{"compound": "rock-salt TiN", "system": "uniaxially strained by -2% along [001]", "method": "SevenNet-l3i5 (machine-learned potential)", "softest optical mode frequency at q = 0 (negative if unstable) [cm^-1]": 476.6}